Simulation summary

harmonic transition-state theory on optB88-vdW//rev-vdW-DF2 gives decomposition of adsorbed CH3OH to adsorbed CH3 and adsorbed OH on Ir(111) with 13.6 preadsorbed F atoms per nm² (lateral cell area: 1.03 nm²) (remark: the same calculation in rev-vdW-DF2 missed its lab check on clean surfaces' barriers; only an estimate, as no saddle converged) a log10 of the forward rate constant in s⁻¹ (200 °C) of -1.1, a log10 of the forward rate constant in s⁻¹ (300 °C) of 1.3, a log10 of the forward rate constant in s⁻¹ (400 °C) of 2.9 and a log10 of the backward rate constant in s⁻¹ (300 °C, per site at unit coverages) of 6.6.
PW6B95-D3(BJ)//ωB97X-D3(BJ) gives the gas-phase reaction Hf(CH3)2Cp2 + SiH(NH2)3 → HfH(CH3)Cp2 + Si(CH3)(NH2)3 (second reactant: a molecular model of a hydride on nitride; surface modeled: silicon nitride) (remark: not checked against measurements) an activation enthalpy at 298 K (from separated reactants, singlet path) of 61.2 kJ/mol.
r²SCAN + dilute-defect thermodynamics with r²SCAN vibrations predicts that Pd_{i} in Pd2Al3 (P-3m1) (most favourable hollow-site position identified, excluding dumbbell configurations) (remark: not checked against measurements) has a log10 of the equilibrium concentration per lattice site at 400 °C (stoichiometric crystal) of -3.9, a log10 of the equilibrium concentration per lattice site at 400 °C (0.2 at.% excess Al) of -4.9 and a log10 of the equilibrium concentration per lattice site at 400 °C (0.2 at.% excess Pd) of -2.5.
HSE06+D3(BJ)//r²SCAN+rVV10 gives a 6-atom Sn cluster on monolayer MoS2 (lowest form found, unreacted with the surface) (remark: the same calculation in r2SCAN+rVV10 missed its lab check) a binding energy per atom against isolated adatoms (positive if bound) of 1.50 eV, a binding energy per atom against free atoms (positive if bound) of 2.86 eV and an energy to split into adsorbed clusters of 4 and 2 atoms of 2.18 eV.
rev-vdW-DF2 predicts that Ti(CH3C(CH2)CH3)I3 adsorbed on Al-terminated γ-TiAl(110) (remark: some starts fell apart, so it may be short-lived) has a shortest bond from adsorbate Ti to surface Al of 2.72 Å, a shortest bond from adsorbate Ti to surface Ti of 2.76 Å, a shortest bond from adsorbate C to surface Al of 2.10 Å, a shortest bond from adsorbate I to surface Al of 2.71 Å, a Ti-C bond length within the adsorbate of 2.48 Å and a longest C-C bond length within the adsorbate of 1.55 Å.
scalar-relativistic r²SCAN gives the Cu + Ru system (two neutral atoms in free space) (collision: head-on, energy: CM frame, electronic state: lowest found) (remark: not checked against measurements) a distance of closest approach (at 1 eV) of 1.773 Å, a distance of closest approach (at 3 eV) of 1.681 Å, a distance of closest approach (at 10 eV) of 1.507 Å, a distance of closest approach (at 30 eV) of 1.289 Å, a distance of closest approach (at 100 eV) of 1.040 Å and a distance of closest approach (at 300 eV) of 0.817 Å.
r²SCAN + transition-state theory with a kT/h prefactor predicts that a near-interface Ge dangling bond backed by three Ge, GeO2 on Ge(001) (0.9 Å into the Ge from interface 1, total charge 0, reaction: Ge• + H2 → Ge-H + H) (remark: one path at one site in one model; not checked against measurements) has a log10 of the zero-point-corrected forward rate per second (at 125 °C) of -3.9 and a log10 of the zero-point-corrected forward rate per second (at 400 °C) of 3.2.
transition-state theory on rev-vdW-DF2//r²SCAN+rVV10 (no better than guessing on published processes) gives the initial uptake of bis(tert-butylimido)bis(dimethylamido)molybdenum after the inhibitor 3-hexyne (100 Pa; a layer with a one-molecule gap in each cell wherever it stays) on clean TiN(100) vs. a-SiO2 with 4.1 OH/nm² (under 10 Pa of precursor) (remark: this method missed its lab check on sticking probabilities; first steps on ideal surfaces, not a film's selectivity; one patch of a glass that a learned potential made; the limits are for a further step that takes 1 s or no time; the slab has a lower form; this approach missed its lab check on selectivity; uptake on SiO2 may be too high; uptake on TiN(100) is rough) a lower limit of log10 of the uptake rate on TiN(100) over that on SiO2 (350 °C) of -23.1 and a upper limit of log10 of the uptake rate on TiN(100) over that on SiO2 (350 °C) of -17.4.